DFT results

We ran TASK on r2SCAN geometries on In2O3 (Ia-3) with Ti on 6.25% of the In sites (1.9×10²¹ cm⁻³) (periodic array of neutral dopants, site beside 6 O, at the undoped r2SCAN lattice, site symmetry 2, no spin-orbit coupling) (remark: not checked against measurements; another form is close in energy, and other methods may prefer it; dopant states pin the Fermi level, so the carrier count is an estimate) and found that its mean energy of the third-lowest Ti d level in the conduction band (above the valence band edge) is 6.20 eV, its bottom of the third-lowest Ti d level in the conduction band (above the valence band edge) is 5.75 eV, its top of the third-lowest Ti d level in the conduction band (above the valence band edge) is 6.87 eV, its filling of the third-lowest Ti d level in the conduction band is 0.0 % and its share on Ti of the third-lowest Ti d level in the conduction band is 48 %.